Simulation summary

* ZrSe (P63mc): LDA energy of formation -0.91 eV per atom
* ZnSiS3 (R-3): LDA (remark: doubtful: it relaxed to a cell whose proportions differ from the given one's by over 8%) energy of formation -0.84 eV per atom
* SnAu2Sb (Pm): r²SCAN energy of formation -0.05 eV per atom
* LaAuZn2Sn (I4mm): AM05 energy of formation -0.53 eV per atom
* CoSn (P21/m): r²SCAN energy of formation 0.25 eV per atom [measured: CoSn (P6/mmm): formation enthalpy -7 kcal/mol (298 K)]
* LaCN2F (P21/m): SCAN+rVV10 energy of formation -1.99 eV per atom
* TaIrNiAl (R3m): N12 energy of formation -0.61 eV per atom
* Zn2SeTe (R3m): mBEEF energy of formation -0.60 eV per atom
* BeZnPb2SbPAs2 (P1): optB86b-vdW (remark: doubtful: it includes the strain energy of another functional's geometry) energy of formation 0.05 eV per atom
* LaScCS (R3m): PBEsol energy of formation -1.16 eV per atom
* Mo4W5 (P-3m1): HSE06 energy of formation -0.01 eV per atom
* ZnCdAl2I8 (P1): LDA energy of formation -1.05 eV per atom